{"compound": "YAuBi2", "space_group": "P4/nmm, no. 129", "method": "HSEsol", "calculated E_gap [eV]": 0.0}
{"compound": "MgAg3Ga3", "system": "(10-11) film, about 13 Å thick (on the ordered crystal's own axes), with Li for the outermost Ag", "method": "DFT (PBEsol)", "calculated E_gap [eV]": 0.0}
{"compound": "HfZr2TiS8", "space_group": "C222", "method": "DFT (LDA)", "remark": "doubtful: the gap is so narrow that the bands may be crossed or inverted", "calculated E_gap [eV]": 0.1}
{"compound": "Ta6Nb(100) slab", "space_group": "C2/m, no. 12", "system": "10.3 Å film", "method": "DFT (PBEsol)", "calculated E_gap [eV]": 0.0}
{"compound": "Ta4FeZn(101) slab", "space_group": "P4/mcc, no. 124", "system": "7.8 Å film", "method": "hybrid DFT (HSE06)", "calculated E_gap [eV]": 0.0}
{"compound": "Pt2Mg3", "space_group": "C2/m, no. 12", "method": "SG4", "calculated E_gap [eV]": 0.0}
{"compound": "Ta2NbWCo2", "space_group": "Fmm2", "method": "DFT (PBEsol)", "calculated E_gap [eV]": 0.0}
{"compound": "Ti4MoN4(100) slab", "space_group": "I4/m, no. 87", "system": "13.2 Å film", "method": "DFT (PBEsol)", "calculated E_gap [eV]": 0.0}
{"compound": "Ti3MoC4(010) slab", "space_group": "C2/m, no. 12", "system": "7.6 Å film", "method": "DFT (PBEsol)", "calculated E_gap [eV]": 0.0}
{"compound": "In2TeMoO8(010) slab", "space_group": "Cmmm, no. 65", "system": "10.4 Å film", "method": "r2SCAN+D3(BJ)-ATM", "remark": "doubtful: the cell's symmetry or starting geometry may have kept it from a lower structure", "calculated E_gap [eV]": 0.2}
{"compound": "Na3H2I", "space_group": "Immm, no. 71", "method": "TASK", "calculated E_gap [eV]": 6.1}
{"compound": "Hf4S7Se", "space_group": "Cm", "method": "r2SCAN+D3(BJ)", "calculated E_gap [eV]": 1.3}